First-principles data

Q: What does r²SCAN give for CoRu4Zr5 (P4/mmm)?
A: The volume is 17.0 Å³ per atom.

Task: estimate the GGA-PBEsol result for As2In4NP (P-4m2).
Answer: incompressibility 70 GPa

Q: What does r²SCAN give for a sheet of TaMoS2Se2 (+1% uniaxial strain along a shortest lattice vector)?
A: The resulting in-plane strain in the transverse direction is -0.260 %.

Task: estimate the rev-vdW-DF2 result for C2CuN3 (Cmcm).
Answer: calculated direct band gap 2.359 eV